Simulation summary

Formula	System	Method	Remark	Quadrupole coupling eQVzz/h of ²⁷Al [MHz]	Net spin on the atom (in its Voronoi cell) [electrons]
2H-AlN	complex of an O atom occupying a N lattice site and an O atom occupying a N lattice site, charge +1, spin 1/2, about Cs symmetry, nucleus: Al with 3 N at 1.85 to 1.88 Å and 1 O at 1.87 Å, 3.21 Å from the atom with the most spin, mean of 2 alike	PBEsol on HSE06 geometries	this charge is never the stable one	10.2	0.012
sapphire (Al₂O₃)	complex of a F atom occupying an O lattice site and a N atom occupying an O lattice site, charge +1, spin 1/2, about C1 symmetry, nucleus: Al with 4 O at 1.78 to 1.94 Å and 1 N at 1.88 Å, 1.88 Å from the atom with the most spin	r²SCAN on HSE06 geometries	-	7.62	-0.002